Simulation summary

With HSE06, we obtain for trigonal Y2InN3 in P-3m1, No. 164 a calculated smallest direct gap of 3.094 eV. Calculations on rhombohedral ordered Sc0.5Al0.5N in R-3m, No. 166 with PBE yield a cell volume per atom of 10 Å^3/atom. With PBE, we obtain for orthorhombic VNbO4 in Cmmm, No. 65 (biaxial ε_∥ = +0.5%, (100) plane) a magnetic moment per atom of 0.3 Bohr magnetons per atom. Calculations on trigonal MgCo6Si4Ge2 in P3m1, No. 156 (+2% (0001) biaxial strain, out-of-plane dimension fixed) with r2SCAN yield a density of states within about 0.4 eV of the Fermi energy of 0.404 states/eV per atom, an energy relative to the unstrained structure of 13.16 meV atom⁻¹ and a mean biaxial stress (tension positive) of 8.036 GPa.